## Hf3S4Se2, 2D sheet, in-plane εxx = εyy = -0.75%
GLLB-SC results
remark: doubtful
electron effective mass: 0.43 m_e

## ordered Cd0.5Zn0.5Te (space group P-4m2), ε_[001] = +0.8%, uniaxial
PET-MAD-S 1.6 (machine-learned potential) results
volume: 32 Å³/atom